Simulation summary

VSn2O6 (P4_2/mnm, No. 136)
functional: r2SCAN
remark: not the ground state
formation energy: -2.13 eV per atom

MnFe4Pd2Ni (P4/mmm, No. 123), +1.2% [100] uniaxial strain
functional: TPSS
density of states within about 0.2 eV of the Fermi level: 0.710 states/eV per atom
spin polarisation near the Fermi level: -49.25 %
largest spin moment on one atom: 3.257 μB